Simulation summary

α-cristobalite SiO2(101) with 4.9 single silanols per nm², reaction O-H* + Si(OMe)4 + NH3 → O-Si(OMe)3* + MeOH + NH3 (first ligand exchange), 1.63 nm² cell
functional: r2SCAN+rVV10
remark: this method missed its lab check on barriers; a lower path may exist
intrinsic activation energy (adsorbed state to transition state): 0.61 eV
ETS relative to the separated reactants: -1.16 eV
back-reaction barrier from the surface-bound products: 0.63 eV
overall energy barrier including desorption (largest rise from any state to a subsequent one): 1.18 eV